Q: What does r2SCAN give for CuAl5Se8 (F-43m)?
A: The density is 4.70 g/cm³, the energy above competing phases is 30 meV/atom and the cohesive energy is 3.91 eV/atom.

Task: estimate the r2SCAN+rVV10 result for NaCuTe (P2$_{1}$/m).
Answer: density 5.36 g/cm³ and cohesive energy 3.16 eV/atom

Q: What does vdW-DF3-opt2 give for InSnSeCl (Pmn2$_{1}$)?
A: The density is 5.22 g/cm³ and the energy above competing phases is 0 meV/atom.

Q: What does PBE give for ZrCl3 (P63/mcm)?
A: The density is 2.40 g/cm³ and the cohesive energy is 4.44 eV/atom.
Experiment gives ZrCl3 (hexagonal) a density of 3 g/cm³.

Q: What does r2SCAN+U give for Li3CoMoO5 (P-1)?
A: The density is 4.61 g/cm³ and the energy above competing phases is 36 meV/atom.

Q: What does r2SCAN give for AcSiH (Cmcm)?
A: The density is 6.96 g/cm³, the energy above competing phases is -82 meV/atom, the cohesive energy is 4.25 eV/atom and the states at Fermi level is 0.18 per eV per atom.

Task: estimate the r2SCAN result for NaTaWB$_{6}$ (P-6m2).
Answer: density 9.27 g/cm³, cohesive energy 6.31 eV/atom and states at Fermi level 0.162 per eV per atom

Task: estimate the r2SCAN+rVV10 result for Bi$_{2}$O$_{2}$BrCl$_{3}$ (P2$_{1}$/m).
Answer: density 6.07 g/cm³, energy above competing phases 31 meV/atom and cohesive energy 3.16 eV/atom

Task: estimate the r2SCAN result for LaAlH$_{6}$ (R-3m).
Answer: density 3.69 g/cm³, energy above competing phases -52 meV/atom and cohesive energy 3.12 eV/atom

Q: What does r2SCAN+D4 give for LiSbSe2 (P-3m1)?
A: The density is 5.21 g/cm³ and the energy above competing phases is 22 meV/atom.

Q: What does r2SCAN give for ScAu$_{2}$ (I4/mmm)?
A: The density is 13.28 g/cm³, the energy above competing phases is -94 meV/atom, the cohesive energy is 4.47 eV/atom and the states at Fermi level is 0.34 per eV per atom.

Q: What does r2SCAN give for BaHgGe (P6$_{3}$/mmc)?
A: The density is 7.47 g/cm³, the energy above competing phases is -14 meV/atom, the cohesive energy is 2.75 eV/atom and the states at Fermi level is 0.13 per eV per atom.

Q: What does r2SCAN give for CaBiHg$_{2}$F$_{7}$ (P1)?
A: The density is 6.76 g/cm³, the energy above competing phases is 66 meV/atom and the cohesive energy is 3.58 eV/atom.

Task: estimate the r2SCAN+rVV10 result for SD-Li$_{2}$PO$_{2}$N.
Answer: density 2.67 g/cm³, energy above competing phases -6 meV/atom and cohesive energy 4.97 eV/atom

Task: estimate the r2SCAN result for Li$_{2}$PbO$_{3}$ (C2/c).
Answer: density 6.98 g/cm³, energy above competing phases -36 meV/atom and cohesive energy 4.00 eV/atom

Q: What does optB86b-vdW give for TaMoSe4 (P-6m2)?
A: The density is 7.70 g/cm³, the energy above competing phases is 18 meV/atom and the states at Fermi level is 0.50 per eV per atom.